Computed values

formula & space group & theory & total magnetic moment per atom [μB per atom] \\
\hline
triclinic BaRuF6 & P-1 & r2SCAN & 0.25 \\
rhombohedral K4NaPa3Se8 & R-3m & r2SCAN+rVV10 & 0.25 \\
LaMgCrSnO6 & Pc & r2SCAN+U & 0.30 \\
hexagonal Ti6Bi2As & P-62m & r2SCAN & 0.00 \\
cubic Sc2CoCu & Fm-3m & r2SCAN & 0.00 \\
Pb2VO(SeO3)3 & P21/c & r2SCAN+U & 0.06 \\
cubic Co2AuTe4 & Fd-3m & r2SCAN & 0.00 \\
Sr2Eu(PO4)2 & R-3m & r2SCAN & 0.54 \\
rhombohedral MgFe2PaO6 & R3 & r2SCAN+U & 0.10 \\
trigonal FePaMoO6 & P-31c & r2SCAN+U & 0.33 \\
triclinic C16H14MnN3O4 & P-1 & r2SCAN+rVV10 & 0.00 \\
orthorhombic GdNi12B6 & Cmc21 & r2SCAN & 0.00 \\
tetragonal Ti5MoCo4 & P4/mmm & r2SCAN & 0.30 \\
trigonal SrFeIO6 & P312 & r2SCAN & 0.00 \\
cubic Ra2GdUO6 & Fm-3m & r2SCAN+U & 0.00 \\
ScZr5Ru4 & P4/mmm & r2SCAN & 0.26 \\